Within HSE06, Al5N2P2Sb [R3m] (+0.75% uniaxial strain along [11-20]) is found to have a calculated E$_{g}$ of 0.00 eV.